{"formula": "Ru interstitial in a-AlN", "case": "in the 0 charge state, mean over the most stable site of each cell", "xc": "r2SCAN meta-GGA", "remark": "not checked against measurements; a learned potential made the glass", "solution energy with bulk ruthenium as the reference state [eV]": 2.79, "solution energy relative to a free Ru atom [eV]": -3.49}
{"formula": "HfN", "sg": "Fm-3m", "case": "interstitial Ru", "xc": "RPBE on r2SCAN geometries", "remark": "not checked against measurements; it pushes an atom of N off its site", "impurity formation energy of Ru with μ_Ru = E_bulk(Ru) [eV]": 8.69}
{"formula": "TiAl", "sg": "P4/mmm", "case": "one S atom captured by the Ti monovacancy, S neighboring 4 Ti and 8 Al, vacancy creation included, reference states: S₂(g) for added S, elemental titanium for removed Ti", "xc": "RPBE on rescaled r2SCAN geometries", "remark": "not checked against measurements; run without spin, though r2SCAN would give the crystal moments", "energy of solution ΔE_sol (ZPE not included) [eV]": -0.16, "energy of solution corrected for zero-point vibrations using r2SCAN frequencies [eV]": -0.14}
{"formula": "TiSi₂", "sg": "Fddd", "case": "silver at an interstitial site (Agᵢ)", "xc": "optB86b-vdW on r2SCAN geometries", "remark": "not checked against measurements", "impurity formation energy of Ag with μ_Ag = E_bulk(Ag) [eV]": 4.09}
{"formula": "an extra Cu atom in amorphous Zn2SiO4", "case": "charge +1, Fermi level at mid-gap, mean over cells' lowest sites", "xc": "r2SCAN meta-GGA", "remark": "not checked against measurements; a learned potential made the glass", "solution energy with bulk copper as the reference state [eV]": 0.37, "solution energy relative to a free Cu atom [eV]": -3.53}
{"formula": "TiB₂", "sg": "P6/mmm", "case": "ruthenium dopant on a titanium site (Ru_Ti), chemical potentials bounded by the elemental phases or spontaneous vacancy formation, competing compounds not considered", "xc": "optB86b-vdW on r2SCAN geometries", "remark": "not checked against measurements; may not be converged with the cell's size", "solution energy of Ru under Ti-rich conditions, relative to bulk Ru [eV]": 3.94, "solution energy of Ru under B-rich conditions, relative to bulk Ru [eV]": 0.65}
{"formula": "non-crystalline GeS₂", "case": "one He atom, deepest energy well in a single cell, centered 3.74 Å from the closest atom of the undisturbed matrix, with a closest contact of 3.74 Å between He and S", "xc": "r2SCAN on r2SCAN+rVV10 geometries", "remark": "not checked against measurements; a learned potential made the glass", "insertion energy (from the gas phase, negative when bound) [eV]": 0.00}
{"formula": "Cu interstitial in a-Nb₂O₅", "case": "q = +1, E_F = E_g/2 above the VBM, average of the lowest-energy sites of all cells", "xc": "DD-PBE0 on r2SCAN geometries", "remark": "not checked against measurements; a learned potential made the glass; the glass settled further in some cells", "solution energy relative to a free Cu atom [eV]": -3.52}
{"formula": "W", "sg": "Im3̄m", "case": "C–vacancy complex, C with 5 neighboring W, incl. vacancy formation, μ_C from diamond", "xc": "PBEsol on rescaled r2SCAN geometries", "remark": "not checked against measurements", "energy of solution ΔE_sol (ZPE not included) [eV]": 3.23}
{"formula": "a-SiOC (9 at.% C, H-free, Si₄₂C₁₀O₆₄ supercell)", "case": "one triplet O2 molecule, most stable site in a single supercell, center 3.08 Å from the nearest unperturbed host atom, shortest guest–host distance d(O–O) = 3.04 Å", "xc": "rev-vdW-DF2 on r2SCAN+rVV10 geometries", "remark": "not checked against measurements; the glass is a bond-switching model; the search can miss sites where the gas takes an electron or reacts", "insertion energy (from the gas phase, negative when bound) [eV]": -0.26}
{"formula": "organosilicate glass (SiCOH) with CH3/Si = 1 (Si₂₂C₂₂O₃₃H₆₆ model)", "case": "one H2O molecule, deepest energy well in a single cell, centered 2.29 Å from the closest atom of the undisturbed matrix, with a closest contact of 2.09 Å between H and O", "xc": "r2SCAN on r2SCAN+rVV10 geometries", "remark": "not checked against measurements; the glass is a bond-switching model", "insertion energy (from the gas phase, negative when bound) [eV]": -0.31}
{"formula": "Mo₃Si", "sg": "Pm3̄n", "case": "one O atom captured by the Mo monovacancy, O coordinated by 1 Si and 2 Mo, vacancy formation energy included, O from H₂O releasing H₂, removed Mo referenced to elemental Mo", "xc": "RPBE on rescaled r2SCAN geometries", "remark": "not checked against measurements", "energy of solution ΔE_sol (ZPE not included) [eV]": 3.38, "energy of solution corrected for zero-point vibrations using r2SCAN frequencies [eV]": 3.16}